compound; space group; case; method; remark; formation energy [eV/atom]; measured
Fe2PI; P-6m2; -; PW91; doubtful; 0.07; -
Gd2Mo3Si4; P21/c; -; PBE+U; -; -0.61; -
BaZrPCl; R3m; -; PW91; -; -1.43; -
SrTiO2Se; Pmm2; -; GGA-PBE; -; -2.38; -
Pb2ZrHfO6; P4mm; -; MACE-MPA-0+D3(BJ) (machine-learned potential); -; -2.71; -
Pb3SnTi2O9; P4/mmm; -; GGA-PBE; -; -1.94; -
La3LuO6; R-3; -; vdW-DF-cx; doubtful: it includes the strain energy of another functional's geometry; -3.62; -
Sn8SSe3Te4; C2/m; -; PET-MAD-S 1.6 (machine-learned potential); -; -0.34; -
PbSi3C; C2/m; -; GGA-PBE; -; 0.35; -
SbAlPAs; P3m1; -; r²SCAN; -; -0.16; -
HfTi3Si3Ge; Pm; -; r²SCAN; doubtful: it includes the strain energy of another functional's geometry; -0.75; -
CaCl2-type CaBr2; Pnnm; -; PET-OMat-S+D3(BJ) (machine-learned potential); -; -2.33; formation enthalpy = -682.8 kJ/mol, or -2.359 eV/atom
Sr2ZrHfO6; Pmm2; -; GGA-PBE; -; -3.30; -
Mo2Nb2S7Se; P3m1; -; MACE-MPA-0 (machine-learned potential); doubtful: it includes the strain energy of another functional's geometry; -0.88; -
Al3TeSeS; -; two-dimensional structure; MACE-MPA-0 (machine-learned potential); -; -0.65; -
Cd3PbS4; Amm2; -; PET-OMat-S (machine-learned potential); -; -0.54; -
ZrNbO4; P-4m2; -; GGA-PBEsol; -; -2.99; -
Pb3C2Ge; P3m1; -; r²SCAN; doubtful: it includes the strain energy of another functional's geometry; 1.15; -
Ca3ZrOsO7; I4mm; -; r2SCAN+rVV10; doubtful: it includes the strain energy of another functional's geometry; -2.74; -
Na4MnN2S; P4/mmm; -; r²SCAN; -; -0.38; -
corundum-type vanadium(III) oxide; R-3c; -; r2SCAN+rVV10; doubtful: it includes the strain energy of another functional's geometry; -2.68; formation enthalpy = -1218.8 kJ/mol, or -2.5264 eV/atom (hexagonal, 298 K)
SbGa2AlN4; P-42m; -; LDA; doubtful: it includes the strain energy of another functional's geometry; -0.42; -
LiAlVP3; Ama2; -; PET-MAD-S 1.6 (machine-learned potential); doubtful: it relaxed to a cell whose proportions differ from the given one's by over 8%; -0.36; -
ScInAl2N4; Pm; -; GGA-PBEsol; -; -1.10; -
In3GaN4; P63mc; -; GGA-PBE; -; -0.03; -
cobalt blue (CoAl2O4); -; -; GGA-PBE; doubtful: it includes the strain energy of another functional's geometry; -2.39; formation enthalpy = -1946.8 kJ/mol (cubic, 298 K)
GaBNP; P3m1; -; GGA-PBE; -; -0.39; -
Y3TlZnP4; P-43m; -; LDA; -; -0.74; -
Ba2PdO3; Immm; -; LDA; -; -2.44; -
Zr2HfO6; P-3m1; -; r²SCAN; -; -3.70; -
HfPt3Se8; C2/m; -; LDA; doubtful: it includes the strain energy of another functional's geometry; -0.55; -
LuCo4As2; Pmn21; -; GGA-PBE; -; -0.49; -